scalar-relativistic r2SCAN run on As + Tl system (two neutral atoms in free space), lowest electronic state found, interaction energy divided by the bare nuclear Coulomb repulsion (remark: not checked against measurements) finished: screening function at r = 0.35 Å = 0.0836, screening function at r = 0.4 Å = 0.0660, screening function at r = 0.45 Å = 0.0525, screening function at r = 0.5 Å = 0.0416, screening function at r = 0.6 Å = 0.0265, screening function at r = 0.7 Å = 0.0177
B3LYP-D4/C-PCM run on silicon oxidation by aqueous H2O2 in the cluster approximation (Si-Si bond of SiH(OH)2-SiH3), with 3 extra water molecules treated explicitly, 1 mol L⁻¹ etchant, oxidation via a multistep mechanism (remark: this method missed its lab check) finished: free energy difference at 25 °C between the two points that fix the ωB97M-V barrier (upper minus lower) = 82.5 kJ mol⁻¹
r2SCAN run on 4H-silicon carbide, sulfur-on-silicon substitution (S(Si)), at a cubic (k) Si lattice site, total spin moment 0 μB in the +2 charge state and 1 μB in the +1 charge state (remark: the same atoms are lower as another defect) finished: mass-weighted atomic displacement between the relaxed +2 and +1 charge states = 1.96 amu^½ Å, maximum atomic displacement between charge states +2 and +1 = 0.37 Å
r2SCAN+rVV10 run on regular Si-O bond near the interface of SiO2 on Si0.75Ge0.25(001) strained to Si, 0.6 Å into the Si0.75Ge0.25 from interface 1, total charge 0, reaction: Si-O + H2O → Si-OH + H-O (remark: one path at one site in one model; the products have a lower arrangement; not checked against measurements) finished: activation energy of the reverse reaction = 0.21 eV, reaction energy ΔE_r (E_FS − E_IS) = 1.44 eV
PBE0-D3(BJ)/SMD//B3LYP-D4 with no outer waters run on [Zn(H2O)6]²⁺ + Br⁻ = [ZnBr(H2O)5]⁺ + H2O in aqueous solution (remark: the same calculation in ωB97M-V/SMD missed its lab check; the method's mean absolute error on like measurements is 8.8 log units) finished: log K for binding at 25 °C = 6.5
rev-vdW-DF2//r2SCAN+rVV10 run on clean TiN(100) surface, MoCl5 adsorbed on a full inhibitor layer of acetylacetone (enol) (bound by Hacac → C5H7O2* + ½ H2; 3.4 per nm²), lateral cell area: 1.78 nm² (remark: not checked against measurements; the adsorbed precursor is ionized, so this holds only at about one per cell) finished: ΔE_ads for the molecularly adsorbed state (negative = stable) = -1.88 eV
r2SCAN+rVV10 run on rutile TiO2 with 2 Ga for Ti and 1 O vacancy in 8 formula units, lowest arrangement found, (110) film at 0% biaxial strain, space group Cm (remark: not checked against measurements; for one orientation of the dopants) finished: mean distance between gallium and its coordinating neighbours = 1.922 Å, length of the shortest bond to any gallium atom = 1.870 Å, effective co-ordination number of gallium = 4.9, maximum displacement d_max of Ga from its ideal site = 0.37 Å, mean distance between titanium and its coordinating neighbours = 1.940 Å, length of the shortest bond to any titanium atom = 1.745 Å
ωB97M-V//r2SCAN+rVV10 run on hydroxylated monoclinic ZrO2(-111) with 4.5 bridging OH nm⁻², reaction O-H* + RuCpEt(CO)2 → O-Ru(C5H5)(CO)2* + C2H6 (RuCpEt(CO)2 = dicarbonyl(cyclopentadienyl)(ethyl)ruthenium), lateral cell area: 1.33 nm² (remark: r2SCAN+rVV10 missed its lab check on barriers; the saddle may be that of another motion) finished: activation barrier from the adsorbed state = 1.76 eV, transition-state level, with the zero of energy at the separated reactants = 0.80 eV
B3LYP-D4/C-PCM run on aqueous cleavage of the Si-O bond of SiF2-O in the ring SiF2O(SiH2O)3 (a cluster model of SiO2) by water, 3 additional explicit water molecules, pure water, associative mechanism (remark: this method missed its lab check) finished: free energy difference at 25 °C between the two points that fix the ωB97M-V barrier (upper minus lower) = 48.7 kJ mol⁻¹
harmonic transition-state theory on optB88-vdW//rev-vdW-DF2 run on reaction Co(CH3C(CH2)CH3)(tmeda)Cl* → Co(tmeda)Cl* + CH3C(CH2)CH3* on Al/Co-terminated CoAl(110), tmeda: tetramethylethylenediamine (remark: the same calculation in rev-vdW-DF2 missed its lab check on barriers; the barrier may be far too high, as the path may not begin at the reactant's lowest pose; no saddle, as the path falls straight to the products; further bonds break past the saddle) finished: lg(k_rev/s⁻¹) at 300 °C, site-normalised, unit coverages = 0.7
vdW-DF2 run on MeSH adsorbed on W(110), with half a layer of O in threefold hollows (2×1), adsorbed as the whole molecule, 0.88 per square nanometre (remark: not checked against measurements; at best metastable, as a reacted form is lower in r2SCAN+rVV10) finished: adsorption energy E_ads (negative = exothermic) = -0.71 eV
HSE06-D3(BJ)//r2SCAN+rVV10 run on hydrogen-passivated Si(100)-2×1 surface with one hydrogen atom on each dimer atom, etch step (*Si)2(*SiH)SiH + HCl(g) → (*Si)2SiHCl + *SiH2 (HCl breaking the Si-Si dimer bond; doped with As; As in place of a subsurface Si, two bonds from the site), periodic slab with a lateral area of 1.18 nm² (remark: not checked against measurements; a state is metallic, and so sensitive to the k-mesh; for very heavy doping, and the dopant's effect is uncertain by about 0.1 eV; its electronic state is in doubt) finished: energy of the product state with respect to the non-interacting reactants = -0.81 eV